Computed values

Calculations on the transition state of the gas-phase ligand exchange TiCpCl3 + Al(CH3)3 → Ti(CH3)Cl3 + Al(CH3)2Cp (singlet PES, step 1/2) with ωB97X-D3(BJ) yield a Ti-C distance (bond that the reaction breaks) of 2.37 Å, a Ti-C Mayer bond order (bond that the reaction breaks) of 1.35, a Al-C distance (bond that the reaction breaks) of 2.03 Å, a Al-C Mayer bond order (bond that the reaction breaks) of 0.69, a Ti-C distance (bond that the reaction forms) of 2.42 Å and a Ti-C Mayer bond order (bond that the reaction forms) of 0.54.

With ωB97X-D3(BJ), we obtain for the protolysis reaction Ti(CH3)Cl3(g) + CH3CH(CH3)OH(g) → Ti(CH3CH(CH3)O)Cl3(g) + CH4(g) a Ti-C distance (reacting bond in the first reactant) of 2.01 Å, a Ti-C Mayer bond order (reacting bond in the first reactant) of 1.20, a Hirshfeld charge on the Ti in the first reactant of 0.45 e, a H-O distance (reacting bond in the second reactant) of 0.96 Å and a H-O Mayer bond order (reacting bond in the second reactant) of 0.98.